InGa₂Se₃ [P3m1], S_Se (site 4 of 6), 1 in 18
functional: PBE+D3(BJ)
calculated widest band gap in the vicinity of the Fermi level: 0.511 eV
calculated HOMO-LUMO energy gap ΔEHL: 0.511 eV

PdNi [R3̄m], In_Pd, 6.25% In
functional: GGA-PBEsol
remark: doubtful
net spin magnetisation per cell: 14.69 μB

cubic VFeSb, neutral Va_Fe, 24-atom cell
functional: GGA-PBEsol
average outward displacement of the defect's nearest neighbors: -0.039 Å
largest displacement magnitude among host-lattice atoms: 0.156 Å

Si [P4₃2₁2]
functional: r²SCAN
calculated VBM–CBM gap: 1.4 eV
measured: Si (phase not stated): band gap = 1.12 eV (near room temperature)

low cristobalite (SiO₂), (001) facet, 5.3 Å film
functional: HSE06@PBE
electron affinity: 3.9 eV
measured: SiO2 (amorphous): electron affinity = 0.9 eV (298 K)

In₂AsP(112̄0) surface [P3m1], 6.3 Å film
functional: r²SCAN
ionization potential: 5.6 eV

GeBi₂Te₄ [R3m]
functional: r²SCAN+rVV10
remark: doubtful
CBM effective mass: 0.34 m_0

SrMg(110) surface [Pm3̄m], 14.8 Å film
functional: LDA
remark: doubtful: it includes the strain energy of another functional's geometry
γ_surf: 0.6 J/m²

MgZn₄O₅ [R3m]
functional: HSE06
calculated widest band gap in the vicinity of the Fermi level: 2.607 eV
calculated HOMO-LUMO energy gap ΔEHL: 2.607 eV
measured: Zn0.8Mg0.2O (alloy, wurtzite, P63mc): optical gap = 3.75 eV (film, 300 K, nominal composition, Mg fraction 0.1725 by EDX, Tauc plot of absorption)

Si2AsP, neutral As vacancy (site 3 of 3) in a sheet, 36-atom cell
functional: GGA-PBE
remark: doubtful
net spin magnetisation per cell: 0.500 μB
maximum local spin moment: 0.071 μB

LaIn [I4/mmm]
functional: LDA
calculated VBM–CBM gap: 0.0 eV

InGaSSe, Cd_In in a sheet, 1 in 9
functional: GGA-PBE
remark: doubtful: the moment doesn't fit the electron count, so bands are partly filled on this k-mesh
calculated widest band gap in the vicinity of the Fermi level: 1.155 eV
calculated HOMO-LUMO energy gap ΔEHL: 0.000 eV

AgSe, slab model of the (110) surface, about 10 Å thick, with Br for the outermost Se
functional: GGA-PBE
electronic density of states near the Fermi level (within about 0.2 eV): 0.767 states/eV per atom

LiLaAg₂ [P4/mmm]
functional: GGA-PBEsol
calculated VBM–CBM gap: 0.0 eV

rock-salt ZrC [Fm-3m], (001) surface, 11.7 Å film
functional: r²SCAN
average distance from each atom to its closest neighbor: 2.308 Å
distance between the top and bottom atomic planes of the slab: 9.376 Å
shortest interatomic contact: 2.251 Å

PtPdSi₂(010) surface [Pmn2₁], 5.5 Å film
functional: r²SCAN
γ_surf: 1.6 J/m²

Hf2ZrTi2S10 [C2], sheet, 2 layers
functional: PBE+D3(BJ)
remark: doubtful
CBM effective mass: 0.51 m_0

LiZnN, (110) film, about 10 Å thick
functional: rSCAN
calculated VBM–CBM gap: 0.8 eV

ZrSiC₂ [R3m], neutral Siᵢ, 64-atom cell, from the pure elements
functional: r²SCAN
E_form: 1.6 eV

SnGeSeTe [Pm], freestanding sheet, 3 layers
functional: HSE06@PBE
remark: doubtful
electron affinity: 3.2 eV

CrAu4 [I4/m], (110) surface, 13.8 Å film
functional: GGA-PBE
γ_surf: 1.0 J/m²

Li₃Ag [Fm3̄m], neutral Vac_Ag, 32-atom cell, Ag-rich
functional: vdW-DF-cx
E_form: 0.8 eV

Hf₂TiZr₃N₄ [Cm]
functional: LAK
electronic density of states near the Fermi level (within about 0.4 eV): 0.488 states/eV per atom

InGa₂Al₂As₅ [Imm2]
functional: LDA
calculated lowest direct bandgap: 0.704 eV

Nb₄C₃(112̄0) surface [R3m], 7.8 Å film
functional: GGA-PBEsol
γ_surf: 3.5 J/m²

CoAuAl₃(112̄0) surface [P3m1], 6.1 Å film
functional: GGA-PBE
calculated VBM–CBM gap: 0.0 eV

WGe₂(110) surface [I4/mmm], 4.7 Å film
functional: RPBE
remark: doubtful: it includes the strain energy of another functional's geometry
γ_surf: 1.4 J/m²

4H-Ge [P6₃/mmc], In_Ge (site 2 of 2), 12.5% In
functional: PW91
remark: doubtful
net spin magnetisation per cell: 0.133 μB
maximum local spin moment: 0.045 μB

W₃MoSe₈ [Pmm2], neutral Mo_W (site 1 of 3), 24-atom cell
functional: PBE+D3(BJ)
average outward displacement of the defect's nearest neighbors: -0.003 Å
largest displacement magnitude among host-lattice atoms: 0.007 Å

zinc-blende GaN [F-43m], (110) surface, 6.4 Å film
functional: GGA-PBEsol
γ_surf: 1.9 J/m²

Ti₂ZrCN₂ [I4mm], S_N (next to 2 Ti and 4 Zr), 1 in 10
functional: GGA-PBEsol
substitution energy: 3.2 eV

YbSi(001) surface [Cmcm], 5.8 Å film
functional: r²SCAN
WF: 3.5 eV